When Cd4BeTe5 (cadmium beryllium telluride) (No. 82) (gap: HSE06, wavelength: 589, thickness: 30) is calculated with r²SCAN with independent particles and HSE06's gap, where absorption reaches 1 per μm, the absorption onset (α = 1 μm⁻¹) is 2.02 eV. When the Sr-Au-Al compound SrAu2Al2 (No. 129) is calculated with DFT-r2SCAN, the formation energy per atom is -0.69 eV atom⁻¹. We ran a photodiode's simulation (drift-diffusion, with HSE06's gap and carriers and r²SCAN's spectrum) on Pb2MgUO6 (lead magnesium uranium oxide) (No. 14) (wavelength: 193, thickness: 2000, diameter: 80, bias: 5, gap: HSE06, bands: hse06) and found that its bandwidth (BW) as a photodiode is 0.89 GHz, its QE at 193 nm is 100 %, its bandwidth-efficiency product is 0.89 GHz and its J_sat is 370.4 A/cm². When Ni4Si (nickel silicide) (No. 87) is calculated with anisotropic Eliashberg theory in r²SCAN, the superconducting transition temperature from anisotropic Eliashberg theory in r2SCAN, including any correction for spin-orbit coupling is 0.0 K. When Ca3BO3P (No. 194) is calculated with AMSET without the carriers' screening of phonons (r²SCAN's bands fitted to HSE06's, with spin-orbit coupling), the AMSET electron drift mobility at T = 600 K is 25 cm² V⁻¹ s⁻¹, the maximum n-type power factor at 600 K (AMSET) is 5.8 μW/(cm K²), the AMSET thermopower at n = 10¹⁹ cm⁻³ and T = 600 K is -295 μV K⁻¹, the peak dimensionless figure of merit for electron carriers at 600 K with an assumed phonon thermal conductivity κph is 0.27, the electron drift mobility along the second-best axis at T = 600 K from AMSET is 31 cm² V⁻¹ s⁻¹ and the inverse electron lifetime due to polar phonons in the impurity-free crystal at 600 K is 185.8 per ps. When CaP2 (I4122) is calculated with DFT-r2SCAN, the G is 5 GPa and the E is 14 GPa. When PtTeO4 (P42/m) is calculated with DFT-r2SCAN, the G is 11 GPa and the E is 30 GPa. When NaSrLaBr6 (sodium strontium lanthanum bromide) (No. 143) (wavelength: 193, thickness: 1000, diameter: 30, bias: 2, gap: HSE06, bands: hse06) is calculated with AMSET (on HSE06's bands), the electron mobility in the photodiode is 1.3 cm² V⁻¹ s⁻¹ and the hole mobility in the photodiode is 1.7 cm² V⁻¹ s⁻¹. When Hf3Nb2B6 (hafnium niobium boride) (No. 65) is calculated with anisotropic Eliashberg theory in r²SCAN, the anisotropic Eliashberg Tc (r2SCAN) is 0.0 K. When Al5Si (aluminum silicide) (No. 65) is calculated with DFT-r2SCAN, the ρ(300 K) for 8 nm × 8 nm wire (r2SCAN, SOC-corrected where applicable) is 12.7 uOhm cm, the r2SCAN Drude scattering time τ of electrons at room temperature, including any SOC correction is 8.2 fs, the r2SCAN Ziman electron-phonon resistivity at 77 K, SOC-corrected where applicable is 0.56 uOhm cm, the plasma frequency (r2SCAN, with any SOC correction) is 11.10 eV, the phonon-limited (1/ρ)(dρ/dT) at room temperature is 0.385 % per K and the resistivity anisotropy ρ_max/ρ_min (r2SCAN, with any spin-orbit correction) is 1.08. When the (120) surface plane of Na3VO4 (sodium orthovanadate) (No. 31) is calculated with DFT-r2SCAN, the specific surface energy is 0.44 J m⁻². When Ho4Ir7Ge6 (holmium iridium germanide) (No. 229) is calculated with DFT-r2SCAN, the formation energy per atom is -0.97 eV atom⁻¹.